First-principles data

RPBE on rescaled rev-vdW-DF2 geometries gives one substitutional scandium atom on the titanium sublattice 0.6 Å beneath the Si/Ti-terminated (131) facet of TiSi2 in the C54 structure (c > b > a cell setting) (remark: the same calculation in rev-vdW-DF2 missed its lab check on pure metals) a Sc_Ti defect formation energy with chemical potentials from solid Sc and solid Ti of 0.25 eV and a segregation energy relative to the equivalent site 4.6 Å below the surface (negative if this site is favored) of -0.50 eV.